crystal  system  theory  remark  quadrupole coupling C_Q of ⁷¹Ga [MHz]
amorphous oxide of Ga and Zn in the atomic ratio 2:1  Ga atom (bonded to 4 O at 1.82 to 1.87 Å), defect-free, melt-quenched sample 8  HSE06 on r2SCAN geometries  such values missed their lab check; a learned potential made the glass  -15.0